Simulation summary

We ran transition-state theory on rev-vdW-DF2 on r2SCAN+rVV10 geometries on one HCl molecule in H-containing amorphous SiOCN (11 at.% H, simulated as Si$_{40}$O$_{40}$N$_{18}$C$_{10}$H$_{14}$) (remark: not checked against measurements; the glass is a bond-switching model; may hold only below about 10^3 Pa; for the intact gas, which may also react with the glass; uncertain by an order of magnitude or more; a real film may be far more permeable) and found that its log10 of the permeability in mol/(m s Pa) (dilute gas, 25 °C, median over 5 cells) is -35.9.
When one He atom in densified amorphous SiO2 (at one cell's bottleneck, in a ring of 8 Si and 8 O atoms, centred 1.93 Å from the nearest atom of the undisturbed glass, closest contact He to O 2.23 Å) is calculated with transition-state theory on r2SCAN+rVV10 (remark: not checked against measurements; the glass is a bond-switching model; uncertain by an order of magnitude or more; a real film may be far more permeable), the log10 of the permeability in mol/(m s Pa) (that cell's, dilute gas, 25 °C) is -21.6, the log10 of the permeability in mol/(m s Pa) (that cell's, dilute gas, 200 °C) is -18.5, the log10 of the permeability in mol/(m s Pa) (that cell's, dilute gas, 400 °C) is -16.9 and the log10 of the permeability in mol/(m s Pa) (that cell's, dilute gas, 900 °C) is -15.2.
When one HF molecule in organosilicate glass (SiCOH) with CH3/Si = 1/3 (Si$_{30}$C$_{10}$O$_{55}$H$_{30}$ model) is calculated with transition-state theory on r2SCAN on r2SCAN+rVV10 geometries (remark: not checked against measurements; the glass is a bond-switching model; may hold only below about 10^3 Pa; uncertain by an order of magnitude or more; a real film may be far more permeable; in some cells a lower path may be missing, or the gas only turns or shifts at the saddle), the log10 of the permeability in mol/(m s Pa) (dilute gas, 25 °C, median over 5 cells) is -12.7.